Simulation summary

According to r2SCAN+rVV10, a free-standing (112) film of 8 cation layers cut from tetragonal (P42/nmc) ZrO2 (indexed on a 3.6 × 3.6 × 5.2 Å cell, with 1 × (O added as a peroxide) on each face per 37 Å² cell) (remark: not checked against measurements) has a surface stress along the cell's 5.08 Å edge (positive if tensile) of -0.97 N/m, a surface stress perpendicular to the cell's 5.08 Å edge (positive if tensile) of 5.82 N/m and a magnitude of the shear surface stress along the cell's 5.08 Å edge of 0.02 N/m.